Computed values

We ran r2SCAN on r2SCAN+rVV10 geometries on a surface Al atom (bonded to 3 N, and to S of the adsorbate; 1.8 Å below the adsorbate-free surface's top heavy atom) beside intact adsorbed EtSH on AlN (0001) face with adsorbed fluorine (F/top-layer Al atomic ratio = 0.75) (coverage 1.00 per nm²) (remark: the slab has an unscreened polarization field; a bond of the surface opens) and found that its Al Bader charge (ground state) is 2.37 e and its net Bader charge of the core-ionized aluminum atom, core-hole charge included is 2.52 e.
We ran r2SCAN on r2SCAN+rVV10 geometries on a surface Al atom (bonded to 3 O, and to N of the adsorbate; 0.3 Å above the adsorbate-free surface's top heavy atom) beside intact adsorbed MeNH2 on pristine (0001) facet of α-phase Al2O3 (coverage 0.73 per nm²) and found that its Al Bader charge (ground state) is 2.46 e and its net Bader charge of the core-ionized aluminum atom, core-hole charge included is 2.94 e.